Simulation summary

With optB86b-vdW, we obtain for hafnium tin oxide (HfSn$_3$O$_8$) in I$\bar{4}$2m, #121 (remark: doubtful: the cell and its end members may not have kept one structure) an alloy formation enthalpy from the P42/nmc parent compounds HfO$_2$ and SnO$_2$ of -8.076 meV per atom.